HSE06+D3 predicts that hexagonal ZrCl2 (P6_3/mmc) has a computed band gap of 1.38 eV. DFT (PBEsol) predicts that Tm2Au2In (P42/mnm) has an elastic shear modulus of 38 GPa and a Young's modulus E of 102 GPa. PBEsol, for the best-conducting or the mean polarisation predicts that Sr2LaBiAlO4 (P4/nmm) (wavelength: 633, thickness: 10) has a lowest plasmon energy for the electric field along the most conductive direction or averaged over directions of 1.86 eV. r2SCAN, for one domain at 0 K predicts that hexagonal AcN (P6_3mc) has an absolute c-axis piezoelectric strain coefficient d_33 of 53.3 pC/N. r2SCAN+rVV10 predicts that orthorhombic AgAlTeSe (I2_12_12_1) has an orientation-averaged dn/dp of 5.57 10⁻³ per GPa, a maximum stress-optic coefficient of 54.9 per TPa, a largest longitudinal-mode acousto-optic figure of merit of 9.50 10⁻¹⁵ s³/kg and a largest Brillouin scattering figure of merit n⁷p²/ρv of 421.5 10⁻⁹ m² s/kg. r2SCAN meta-GGA predicts that trigonal Nd3HgHf3SbO14 (P3_121) has an enthalpy of formation of -3.17 eV/atom. r2SCAN+rVV10 gives the (116) surface of Sn2Sb (I41/amd) an E_surf of 0.57 J m⁻². r2SCAN meta-GGA gives tetragonal Cu13Al2SnS16 (I-42m) a mean atomic volume of 18.0 Å^3/atom. phonons at Γ and the response to a field (r2SCAN+rVV10) predicts that rhombohedral MgSb2Te2Se2 (R-3m) (temperature: 600, bands: hse06, carriers: electrons, doping: 19) has a total (electronic + ionic) dielectric constant passed to AMSET of 69.1 and a ħω_po of 21 meV. r2SCAN+rVV10 gives triclinic LaIr4Sn2GeSb9 (P1) a volumetric mass density of 9.65 g/cm3, a formation energy ΔE_cp relative to the most competing phases of 4 meV atom⁻¹ and an atomization energy per atom of 4.67 eV/atom. r2SCAN meta-GGA predicts that cubic Cu3Ge(110) (Fm-3m) has an E_surf of 1.03 J m⁻². r2SCAN meta-GGA predicts that tetragonal Sc3Al4Se (P4/mmm) has a bulk modulus B of 84 GPa.